Computed values

When C_O close to the interface of the a-SiO$_2$/a-InGaZnO$_4$ heterostructure, model no. 2 (1.7 Å into the a-SiO$_2$ from interface 1) is calculated with HISS (remark: one site in one model; one charge is only metastable; the same calculation in HSE06 missed its lab check), the transition level above valence band of amorphous InGaZnO4 (+1/0) is 3.76 eV.
We ran DFT-r2SCAN on V_O with added N near the a-Al$_2$O$_3$/a-InGaZnO$_4$ interface (0.2 Å into the a-InGaZnO$_4$ from interface 1) (remark: one site in one model; a metastable level in HSE06; the glass itself may hold the carrier; includes a wider rearrangement of the stack; the same calculation in HSE06 missed its lab check) and found that its transition level above valence band of amorphous InGaZnO4 (+4/+3) is 1.10 eV and its transition level above valence band of amorphous InGaZnO4 (+3/+2) is 0.74 eV.